Computed values

1. Ag3Sn4 in P-1: DFT (PBEsol) density of states within about 0.4 eV of the Fermi level 0.373 states/eV per atom
2. Hf3 S1 Se9 Zr2 in P3m1: HSE06+D3(BJ) calculated widest gap near the Fermi level 1.032 eV, calculated gap between filled and empty levels 1.032 eV
3. CaCuIn4 in P21/m: mBEEF density of states within about 0.4 eV of the Fermi level 0.287 states/eV per atom
4. Au7 Sb3 in C2/m: PET-OMAD-S (machine-learned potential) formation energy 0.0 eV per atom
5. Sc1 Se8 Zr4 in R-3m: EV93 density of states within about 0.4 eV of the Fermi level 0.433 states/eV per atom
6. Al9 Ni2 Sr1 in P6/mmm, neutral point defect V_Al (2-fold site), 24 atoms/cell: r2SCAN meta-GGA density of states within about 0.4 eV of the Fermi level 0.240 states/eV per atom
7. Al1 As2 Ga4 P3(11-20) surface in R3m, film 5.9 angstroms in thickness: DFT-LDA electron affinity 5.2 eV
8. Zr4IrGa in P4/mcc, neutral Ga vacancy, 24-atom cell: r2SCAN+SOC density of states within about 0.4 eV of the Fermi level 1.122 states/eV per atom